Calculated properties

Hf₂AlN₃ (Immm, No. 71), cell parameters taken from Hf₂ZrN₃ by PBEsol (remark: without LO-TO splitting) -> top zone-centre optical mode 566 cm-1
LiAgSc₂S₄ (I4̄, No. 82) by r2SCAN+D3(BJ)-ATM (remark: without LO-TO splitting) -> top zone-centre optical mode 360 cm-1
gamma′-Pt₃Al, uniaxial strain ε = -1.5% along [111] by HSE06 (remark: without LO-TO splitting) -> top zone-centre optical mode 225 cm-1
SrMgAu2Si2 (P-3m1) by PBEsol (remark: without LO-TO splitting) -> top zone-centre optical mode 284 cm-1
AgIrS2 (P-3m1), on the lattice of NaIrS2 by GAM (remark: without LO-TO splitting) -> top zone-centre optical mode 302 cm-1
HgAlSBr (Cm) by PBEsol (remark: without LO-TO splitting) -> top zone-centre optical mode 512 cm-1
LiBC4As4 (P-43m) by PBEsol (remark: without LO-TO splitting) -> top zone-centre optical mode 1334 cm-1
Pd₆CuAu₂Zn₃ (Cmmm, No. 65), at a pressure of 10 GPa by r2SCAN (remark: without LO-TO splitting) -> top zone-centre optical mode 244 cm-1